{"formula": "monoclinic Ag6RbCsTe4", "sg": "C2/m", "xc": "MACE-MPA-0 (machine-learned potential)", "atomic volume [Å3/atom]": 39.3}
{"formula": "tetragonal Fe5TaTi4", "sg": "P4/mmm", "case": "(110) face, film thickness 4.2 Å", "xc": "DFT-PBEsol", "remark": "doubtful", "total magnetic moment per atom [Bohr magnetons per atom]": 0.21}
{"formula": "rhombohedral MgK2C2O6", "sg": "R-3m", "case": "V_C^{0} center, cell size N_atoms = 33", "xc": "DFT-HSE06", "theoretical energy gap between occupied and unoccupied states [eV]": 2.450, "net μ_spin per cell [μB]": 4, "highest spin magnetic moment among all atomic sites [μB]": 1.395}
{"formula": "WTaSi", "case": "thin (010)-oriented layer, thickness ≈ 9 Å, indexed as {100} in the underlying tetragonal cell, Mo substituted for the outermost Ta", "xc": "DFT (LDA)", "theoretical band-gap energy [eV]": 0.00}
{"formula": "TaVGe", "sg": "P-62m", "xc": "DFT-PBEsol", "isotropic aggregate V_S [km/s]": 2.865, "Θ_D (elastic) [K]": 386.3}
{"formula": "Mg2CdHgSe4", "sg": "I-42m", "case": "As substituting for Se, 1 in 16", "xc": "DFT-PBEsol", "energy of substitution [eV]": 2.22}
{"formula": "In2Al3BAs6", "sg": "Cm", "xc": "DFT-HSE06", "theoretical maximum gap around the Fermi energy [eV]": 1.083, "theoretical energy gap between occupied and unoccupied states [eV]": 1.083}
{"formula": "hexagonal Co5Ge3", "sg": "P63/mcm", "case": "(10-11) face, film thickness 3.7 Å", "xc": "DFT-HSE06", "density of electronic states g(E) within roughly 0.2 eV on either side of the Fermi level [states/eV per atom]": 0.213, "degree of spin polarisation around E_F [%]": 47.20, "highest spin magnetic moment among all atomic sites [μB]": 2.065}